{"formula": "SmEr₃S₆", "sg": "P2₁/m, no. 11", "case": "at 600 K", "xc": "r2SCAN", "wavenumber below which vibrational modes carry 50% of the heat current [1/cm]": 43, "wavenumber below which vibrational modes carry 90% of the heat current [1/cm]": 101}
{"formula": "Pb₂Se₅", "sg": "P1, no. 1", "case": "CB electrons", "xc": "r2SCAN+SOC", "remark": "The undoped crystal's own electrons and holes change the coefficient by 10 μV/K or more up to 10¹⁸ per cm³ at 300 K, up to 10¹⁹ at 600 K and up to 10²⁰ at 900 K, and the second set's often at heavier doping and lower temperature too. Those values hang on the gap, and on giving electrons and holes the same relaxation time. r2SCAN usually makes a gap too narrow. HSE06 gives these bands a gap of 0.59 eV", "Seebeck coefficient S at T = 900 K and doping concentration 1e+18 cm⁻³ [μV K⁻¹]": -131, "Seebeck coefficient S at T = 900 K and doping concentration 1e+19 cm⁻³ [μV K⁻¹]": -160, "Seebeck coefficient S at T = 900 K and doping concentration 1e+20 cm⁻³ [μV K⁻¹]": -234, "Seebeck coefficient S at T = 900 K and doping concentration 1e+21 cm⁻³ [μV K⁻¹]": -81}
{"formula": "Ni₃B", "sg": "Pnma, no. 62", "xc": "r2SCAN", "plasma frequency along the a axis [eV]": 2.9, "plasma energy ħω_p in the b direction [eV]": 3.9, "plasma energy along the c axis [eV]": 3.9}
{"formula": "Cu2ZnSiTe3S", "sg": "Cm", "xc": "r2SCAN", "remark": "without LO-TO splitting", "ω_max(Γ) [1/cm]": 420}